Relaxed structures from a DFT study of randomly placed Y vacancies in YAl (Cmcm); 6.2 per 100 lattice sites, or 12% of the Y sites

They can include metastable forms, forms that only their symmetry keeps from distorting, and reference structures, such as a clean host or a free molecule. Many lattices were held, and may come from another functional. Learned potentials proposed many of the starting structures, and made any amorphous part.

A periodic cell (96 Al and 84 Y atoms), relaxed in PBEsol with the lattice free:
180
Lattice="-12.8725 6.4314 0.1102 -2.8792 -10.8693 -13.4277 -3.0524 -10.8702 13.4907" pbc="T T T"
Y -8.85 -7.013 -12.281
Al -4.858 -10.12 -12.2
Y -12.218 -6.227 -12.186
Y -6.902 -9.126 -10.257
Al -5.177 -11.793 -10.116
Al -7.026 -5.921 -10.08
Al -9.993 -5.542 -9.973
Al -14.004 -5.357 -9.895
Y -3.203 -9.267 -9.811
Y -10.504 -8.855 -9.658
Y -7.05 -12.688 -7.914
Y -5.008 -6.768 -7.945
Al -6.922 -4.278 -7.928
Y -14.036 -0.636 -7.905
Al -5.414 -10.096 -7.82
Y -11.973 -6.194 -7.791
Al -9.591 -3.945 -7.846
Al -13.844 -3.736 -7.836
Al -8.36 -9.986 -7.744
Al -12.699 -9.54 -7.712
Al -15.598 -9.192 -7.651
Y -8.486 -6.959 -7.738
Y -16.036 -6.05 -7.694
Y -10.693 -12.19 -7.358
Y -4.607 -3.426 -6.081
Y -3.144 -9.275 -6.037
Al -2.913 -5.879 -5.971
Y -11.668 -2.732 -5.956
Y -10.412 -8.858 -5.708
Al -6.78 -5.667 -5.63
Al -9.881 -5.458 -5.588
Al -5.208 -11.624 -5.487
Al -12.714 -11.028 -5.481
Al -13.697 -5.032 -5.54
Al -12.368 0.244 -5.522
Y -4.496 -14.668 -5.365
Al -8.404 -11.31 -5.426
Al -15.419 -10.74 -5.406
Y -13.933 -8.077 -5.372
Y -6.702 -8.814 -5.325
Y -7.934 -14.274 -5.238
Y -8.074 -2.827 -5.201
Y -14.426 -0.971 -3.773
Y -10.575 -12.304 -3.666
Y -4.73 -6.765 -3.684
Al -2.754 -4.419 -3.614
Y -11.895 -6.455 -3.518
Al -6.166 -4.199 -3.455
Al -4.574 -9.732 -3.359
Al -10.254 -3.901 -3.445
Al -8.023 -0.22 -3.437
Y -17.417 -11.723 -3.325
Al -8.746 -9.758 -3.264
Al -12.111 -9.525 -3.281
Al -13.021 -3.583 -3.253
Y -15.458 -5.669 -3.196
Al -12.932 1.664 -3.189
Al -6.446 -15.586 -3.112
Al -9.541 -15.359 -3.097
Al -15.52 -9.235 -3.137
Y -8.312 -6.354 -3.095
Y -11.041 -0.958 -3.082
Y -6.69 -12.147 -2.922
Y -13.987 -11.898 -2.928
Y -4.363 -1.989 -2.665
Y -8.092 -2.969 -1.463
Al -3.102 -5.853 -1.354
Y -4.496 -14.325 -1.263
Al -13.266 -0.067 -1.219
Y -11.543 -14.063 -1.131
Al -4.483 -11.132 -1.138
Y -6.597 -8.855 -1.083
Y -10.219 -8.413 -1.14
Al -6.023 -5.549 -1.102
Al -13.208 -5.189 -1.089
Al -10.399 -5.19 -1.104
Al -6.377 -0.382 -1.087
Y -6.027 -20.335 -1.039
Al -6.039 -17.051 -0.958
Al -10.091 -16.891 -0.982
Al -13.296 -16.426 -0.953
Al -8.941 -11.39 -0.987
Al -11.789 -11.035 -1.039
Al -15.929 -10.673 -0.952
Al -1.675 -3.562 -0.99
Al -9.237 -0.079 -1.004
Y -13.71 -8.368 -0.899
Y -15.076 -2.5 -0.881
Al -2.215 -0.864 -0.865
Y -8.035 -14.476 -0.68
Y -15.391 -14.091 -0.716
Y -11.344 2.199 -0.673
Y -8.315 -6.429 0.855
Y -15.367 -5.792 0.92
Y -13.891 -11.684 1.01
Al -4.405 -9.516 0.984
Y -11.427 -0.991 0.968
Y -6.434 -11.963 1.056
Al -6.462 -4.062 1.083
Al -12.961 -3.624 1.136
Al -14.049 0.854 1.086
Al -10.2 -15.335 1.234
Al -8.722 -9.692 1.157
Al -11.726 -9.537 1.226
Al -10.051 -3.807 1.216
Y -4.356 -1.855 1.156
Al -9.003 1.541 1.172
Y -8.086 -17.734 1.252
Al -5.819 -15.299 1.267
Al -12.98 -14.826 1.346
Al -15.882 -8.986 1.261
Y -11.739 -6.41 1.336
Y -8.028 -1.325 1.299
Al -6.206 0.923 1.251
Y -13.049 4.68 1.277
Y -4.399 -6.329 1.438
Y -17.305 -11.691 1.465
Al -17.142 -14.597 1.595
Y -10.545 -12.338 1.615
Y -14.95 -2.169 2.881
Al -4.157 -11.136 3.033
Y -13.635 -8.118 3.147
Y -11.212 2.44 3.179
Y -7.996 -14.377 3.331
Y -6.446 -8.979 3.254
Al -13.756 -5.053 3.341
Al -6.143 -16.853 3.401
Al -8.41 -11.316 3.38
Al -15.285 -10.572 3.412
Al -6.888 -5.926 3.387
Al -12.56 -10.941 3.513
Al -9.827 -5.537 3.479
Y -1.919 -4.129 3.458
Al -4.925 -4.013 3.488
Y -7.978 -3.181 3.488
Al -6.006 -0.695 3.471
Y -14.808 -13.705 3.62
Y -10.191 -8.709 3.596
Al -9.754 -0.312 3.596
Al -12.736 -0.108 3.697
Y -11.581 -2.905 3.891
Al -3.839 -9.711 5.208
Y -15.73 -6.359 5.19
Al -5.623 -15.056 5.271
Y -10.583 -12.19 5.411
Y -6.075 -11.87 5.364
Y -4.971 -6.928 5.361
Al -8.469 -9.952 5.659
Al -12.201 -9.358 5.668
Y -12.002 -6.219 5.68
Al -14.023 -3.8 5.732
Al -14.901 -9.287 5.773
Al -6.6 -4.288 5.797
Al -9.56 -4.028 5.842
Y -8.466 -6.869 5.887
Al -3.386 -4.602 5.932
Y -14.594 -0.849 6.073
Al -12.69 -11.142 7.624
Y -11.787 -2.925 7.669
Y -6.662 -9.055 7.809
Y -16.836 -7.923 7.808
Y -10.329 -9.062 7.885
Al -14.12 -5.57 7.891
Al -8.612 -11.545 7.972
Al -6.455 -6.022 7.953
Y -3.343 -9.845 8.141
Al -3.709 -6.296 8.057
Al -5.685 -11.967 8.345
Al -11.581 -6.051 8.712
Y -13.439 -8.403 8.922
Y -8.828 -6.516 9.834
Al -13.671 -3.903 10.018
Al -8.546 -9.818 10.168
Al -10.769 -4.097 10.316
Al -5.433 -10.327 10.394
Y -5.263 -7.255 10.503
Y -15.961 -6.123 10.645
Al -12.886 -6.112 11.408
Y -10.839 -8.472 11.822
Y -7.131 -9.228 12.726

A periodic cell (96 Al and 84 Y atoms), relaxed in PBEsol with the lattice free:
180
Lattice="12.6826 -5.8854 0.0108 -0.0173 0.0092 -17.5528 5.1717 17.0868 -0.0061" pbc="T T T"
Y 7.083 -1.882 -16.924
Al 14.052 6.482 -16.581
Al 12.175 11.811 -16.606
Y 5.352 15.179 -16.605
Y 1.735 3.956 -16.544
Al 9.694 6.183 -16.477
Y 14.366 9.533 -16.533
Y 3.347 9.898 -16.478
Al 9.513 12.384 -16.461
Al 11.347 -5.127 -16.44
Al 12.441 0.389 -16.374
Al 1.697 0.83 -16.422
Al 3.374 6.616 -16.391
Al 5.534 12.152 -16.446
Y 3.791 -1.517 -16.255
Al 8.835 0.535 -16.322
Al 6.916 6.304 -16.345
Y 7.594 9.452 -16.27
Al 6.004 0.954 -16.112
Y 10.621 -2.067 -16.036
Y 8.052 3.498 -15.858
Al 4.913 4.363 -15.882
Y 11.889 7.569 -14.772
Y 14.126 1.869 -14.506
Al 9.795 10.69 -14.456
Al 10.824 4.549 -14.443
Al 13.643 4.931 -14.45
Y 16.011 7.143 -14.355
Y 3.729 1.847 -14.267
Al 16.376 10.397 -14.282
Al 12.545 10.53 -14.301
Al 5.463 10.614 -14.35
Y 7.509 12.964 -14.289
Y 11.516 13.431 -14.287
Al 6.838 16.273 -14.291
Al 8.455 -1.11 -14.163
Al 12.799 -0.972 -14.152
Y 5.134 7.555 -14.15
Al 5.765 -0.717 -14.139
Y 12.852 -3.987 -14.022
Y 10.702 1.324 -14.031
Al 2.912 4.995 -13.913
Y 8.506 6.708 -13.772
Y 3.268 9.964 -12.378
Y 8.865 15.315 -12.303
Y 8.885 3.519 -12.205
Y 5.447 4.529 -12.225
Al 13.774 6.418 -12.189
Y 7.465 9.966 -12.22
Al 5.413 12.257 -12.194
Al 1.913 0.598 -12.103
Al 5.638 0.894 -12.076
Al 10.94 6.14 -12.126
Y 10.862 9.242 -12.132
Y 14.317 9.426 -12.117
Al 15.936 12.015 -12.132
Y 10.633 -1.836 -12.047
Al 8.448 0.476 -11.999
Al 13.003 0.553 -12.033
Al 3.089 6.908 -11.982
Al 12.767 11.984 -12.038
Al 9.807 12.276 -12.03
Y 5.283 15.249 -11.976
Y 12.57 3.582 -11.889
Y 6.817 -2.121 -11.481
Al 5.54 7.887 -10.931
Y 8.693 7.275 -10.275
Y 3.536 2.07 -10.192
Y 12.771 -4.098 -10.054
Al 3.1 5.128 -10.05
Y 16.073 7.29 -10.075
Al 5.207 10.641 -10.093
Al 12.953 -0.966 -9.97
Y 10.725 1.427 -9.99
Al 7.348 4.627 -9.945
Al 10.521 4.671 -9.921
Al 14.342 4.811 -9.866
Al 12.395 10.474 -9.884
Al 16.139 10.452 -9.894
Al 9.439 10.592 -9.948
Y 7.417 13.076 -9.939
Al 2.066 -0.798 -9.845
Al 4.802 -0.734 -9.781
Y 9.175 -4.097 -9.664
Al 8.865 -1.024 -9.743
Y 6.973 1.492 -9.556
Y 12.415 7.256 -9.65
Y 7.169 9.6 -8.107
Y 5.169 4.131 -7.856
Y 11.066 -1.855 -7.797
Al 13 0.725 -7.811
Al 1.855 0.8 -7.763
Al 10.283 6.278 -7.756
Al 7.249 6.37 -7.82
Y 14.321 9.446 -7.789
Al 9.392 12.11 -7.768
Al 11.195 -5.148 -7.689
Al 9.002 0.512 -7.657
Y 8.837 3.6 -7.675
Y 1.771 3.877 -7.656
Y 12.458 3.887 -7.671
Al 3.183 6.565 -7.691
Y 3.523 9.618 -7.684
Al 12.204 12.008 -7.732
Al 5.334 12.139 -7.744
Y 5.294 15.238 -7.678
Y 6.81 -1.864 -7.616
Al 4.821 0.676 -7.632
Al 14.522 6.339 -7.603
Y 10.71 9.348 -7.52
Y 9.139 -4.02 -5.806
Y 7.401 13.328 -5.761
Y 10.901 1.629 -5.686
Al 9.18 -0.966 -5.577
Al 2.147 -0.682 -5.58
Al 8.651 10.55 -5.58
Y 7.049 1.414 -5.523
Y 3.544 2.092 -5.516
Al 7.122 4.777 -5.523
Al 10.301 4.827 -5.458
Y 12.342 7.226 -5.534
Y 5.335 7.427 -5.476
Y 8.699 7.473 -5.523
Al 16.005 10.348 -5.502
Al 5.762 10.51 -5.508
Al 12.791 10.454 -5.533
Al 12.773 -0.918 -5.443
Al 14.26 4.788 -5.401
Al 3.343 5.083 -5.428
Y 12.837 -4.193 -5.33
Al 4.813 -0.969 -5.314
Y 14.351 1.741 -5.293
Y 10.757 12.958 -5.278
Y 16.344 7.101 -5.226
Y 10.792 9.593 -3.524
Y 10.859 -2.125 -3.427
Y 7.273 -1.675 -3.366
Y 5.238 3.912 -3.363
Al 12.919 12.068 -3.372
Y 5.431 15.334 -3.353
Al 9.392 0.618 -3.293
Al 5.116 0.821 -3.311
Y 12.2 3.823 -3.332
Al 8.722 11.898 -3.32
Al 15.9 11.903 -3.347
Al 5.862 12.057 -3.272
Al 12.344 0.622 -3.209
Al 2.284 0.781 -3.222
Y 8.732 3.636 -3.163
Al 7.161 6.234 -3.176
Al 10.121 6.418 -3.172
Al 3.522 6.586 -3.206
Y 14.34 9.275 -3.187
Al 14.014 6.285 -3.135
Y 3.523 9.839 -3.108
Y 1.756 4.034 -3.032
Y 7.515 9.244 -2.82
Y 10.782 13.171 -1.561
Al 4.94 -0.896 -1.375
Y 12.79 -4.188 -1.301
Y 7.242 1.359 -1.241
Y 16.238 7.038 -1.152
Al 12.47 10.52 -1.238
Al 9.37 -0.951 -1.057
Al 2.16 -0.719 -1.064
Al 16.244 10.377 -1.149
Al 12.23 -1.012 -1.014
Y 14.285 1.556 -1.017
Al 10.598 4.835 -0.974
Al 3.754 5.002 -0.964
Y 5.313 7.578 -1.018
Al 5.632 10.585 -0.966
Y 7.484 13.171 -0.955
Y 9.225 -4.139 -0.937
Al 6.59 4.594 -0.851
Al 13.64 4.696 -0.906
Y 11.903 7.54 -0.943
Al 9.668 10.47 -0.85
Y 10.774 1.833 -0.708
Y 3.942 1.964 -0.63

A periodic cell (96 Al and 84 Y atoms), relaxed in PBEsol with the lattice free:
180
Lattice="0.0632 11.3132 -13.2462 -0.1113 -11.2669 -13.2031 -14.3971 -0.1422 -0.0268" pbc="T T T"
Al -12.388 0.511 -25.401
Al -2.015 0.858 -25.405
Al -9.203 0.507 -25.287
Al -5.22 0.593 -25.328
Y -14.389 1.692 -23.308
Y -7.219 1.691 -23.287
Al -8.707 -1.025 -23.186
Al -1.555 -0.782 -23.187
Al -12.848 -0.939 -23.148
Al -5.582 -0.864 -23.114
Y -10.837 1.555 -23.028
Y -3.599 1.68 -22.922
Y -9.05 3.63 -21.231
Y -10.746 -1.903 -21.056
Y -3.53 -1.738 -21.057
Y -7.177 -2.024 -20.876
Al -8.786 0.582 -20.942
Al -12.819 0.725 -20.87
Al -5.621 0.686 -20.894
Al -1.512 0.804 -20.866
Y -1.815 3.936 -20.864
Y -14.372 -1.959 -20.812
Y -12.603 3.974 -20.759
Y -5.562 3.981 -20.727
Y -12.525 -4.242 -18.855
Y -3.597 1.868 -18.87
Al -10.313 -6.625 -18.756
Y -5.394 -3.989 -18.787
Y -10.729 1.839 -18.822
Al -7.715 4.769 -18.751
Al -7.348 -6.48 -18.66
Al -0.409 -6.485 -18.71
Y -1.938 -3.812 -18.724
Al -9.048 -0.864 -18.748
Al -12.459 -0.842 -18.729
Al -5.239 -0.832 -18.732
Al -1.87 -0.678 -18.658
Al -10.414 5.029 -18.722
Al -3.259 -6.646 -18.633
Y -7.187 1.643 -18.558
Al -3.728 4.971 -18.558
Y -8.846 -3.903 -18.499
Al -0.126 4.896 -18.481
Y -14.348 1.683 -18.418
Y -5.419 -7.632 -16.728
Y -12.56 -7.55 -16.731
Al -8.972 3.294 -16.699
Al -0.155 -4.869 -16.563
Y -10.784 -2.023 -16.558
Al -9.185 0.555 -16.561
Al -8.721 6.117 -16.617
Al -10.712 -5.125 -16.542
Al -3.762 -5.01 -16.494
Y -3.591 -1.873 -16.464
Al -12.223 0.747 -16.461
Al -5.078 0.849 -16.522
Y -5.927 4.172 -16.466
Y -8.811 -7.739 -16.387
Y -7.065 -1.776 -16.42
Y -14.378 -1.689 -16.415
Al -2.065 0.918 -16.412
Al -14.235 6.405 -16.421
Al -11.134 7.8 -16.417
Al -6.833 -4.962 -16.327
Al -4.247 6.698 -16.31
Y -2.046 4.242 -16.142
Y -11.82 4.506 -16.098
Y -7.041 8.774 -15.978
Y -7.181 1.642 -14.561
Y -14.387 -9.965 -14.471
Y -3.776 -9.442 -14.478
Y -12.68 -4.026 -14.511
Al -11.903 10.023 -14.486
Al -10.894 -6.576 -14.366
Al -0.167 -6.533 -14.438
Y -14.264 1.719 -14.362
Y -10.738 -9.648 -14.344
Al -6.958 -6.664 -14.286
Al -3.966 -6.305 -14.263
Al -9.049 -0.861 -14.266
Al -12.238 -0.802 -14.261
Al -5.125 -0.611 -14.285
Al -8.724 4.34 -14.27
Al -14.216 4.796 -14.268
Y -1.94 7.331 -14.278
Al -9.151 10.178 -14.304
Y -9.027 -4.08 -14.216
Y -1.922 -3.894 -14.155
Al -1.997 -0.627 -14.237
Y -10.507 1.821 -14.189
Al -12.691 7.229 -14.183
Y -7.361 -9.923 -14.121
Al -4.26 4.979 -14.133
Y -3.712 1.987 -14.04
Al -6.624 6.302 -13.951
Y -9.519 7.135 -13.877
Y -14.282 9.442 -12.492
Y -6.961 -2.055 -12.439
Y -12.744 -7.689 -12.259
Y -14.341 -1.821 -12.282
Y -11.899 4.394 -12.328
Y -6.933 9.05 -12.31
Al -6.891 -5.064 -12.163
Al -14.25 -5.004 -12.158
Y -1.93 4.237 -12.173
Y -9.034 -7.456 -12.132
Al -11.17 -4.984 -12.149
Al -12.383 0.81 -12.104
Al -1.73 0.921 -12.052
Al -14.241 6.419 -12.14
Y -5.348 -7.686 -11.99
Y -1.967 -7.24 -12.049
Al -4.119 -4.754 -12.047
Al -8.515 0.725 -12.017
Al -5.724 0.832 -12.043
Al -4.411 6.504 -12.023
Y -3.465 9.42 -11.951
Y -3.614 -1.58 -11.893
Y -10.617 -1.716 -11.846
Y -10.722 9.217 -11.818
Y -6.587 3.917 -11.732
Y -8.601 6.894 -10.302
Y -9.051 -4.054 -10.188
Al -14.164 4.789 -10.078
Y -1.893 7.265 -10.115
Al -11.082 -6.535 -9.961
Y -1.956 -3.867 -10.036
Al -5.643 -0.758 -9.975
Y -14.245 1.799 -10.039
Al -3.961 4.844 -10.01
Al -14.39 -6.505 -9.896
Al -7.139 -6.463 -9.898
Al -8.312 -1.012 -9.852
Al -12.786 -0.824 -9.922
Al -1.573 -0.713 -9.865
Al -3.876 -6.35 -9.758
Y -3.759 1.664 -9.79
Al -10.33 4.448 -9.785
Y -12.245 7.053 -9.776
Y -12.696 -3.913 -9.75
Y -10.464 1.324 -9.679
Y -5.693 -3.787 -9.563
Al -5.295 7.525 -9.632
Al -10.901 -1.803 -8.162
Y -1.791 3.881 -8.023
Al -6.2 0.796 -7.924
Al -10.574 -4.899 -7.771
Y -8.442 3.277 -7.759
Al -7.204 6.157 -7.776
Al -3.5 6.376 -7.778
Al -0.068 6.388 -7.773
Al -7.797 -4.974 -7.666
Y -3.794 -1.515 -7.656
Al -12.69 0.673 -7.719
Al -1.565 0.839 -7.694
Al -10.136 6.197 -7.741
Al -3.571 -4.752 -7.565
Al -0.395 -4.792 -7.617
Y -14.331 -1.897 -7.569
Y -12.433 3.802 -7.586
Y -5.264 3.842 -7.547
Al -8.73 -0.133 -7.334
Y -12.664 -4.105 -5.711
Al -6.552 -0.951 -5.651
Y -3.948 1.409 -5.748
Y -10.584 1.543 -5.668
Y -5.831 -4.03 -5.602
Y -9.252 -2.866 -5.643
Al -12.152 -1.129 -5.56
Al -1.764 -0.718 -5.519
Y -14.186 1.467 -5.344
Y -1.961 -3.844 -5.125
Y -3.988 -1.562 -3.797
Al -8.888 0.117 -3.431
Al -12.098 0.395 -3.376
Al -6.024 0.624 -3.445
Al -1.917 0.776 -3.403
Y -14.232 -1.881 -3.267
Al -2.135 -0.846 -1.254
Al -5.084 -0.884 -1.124
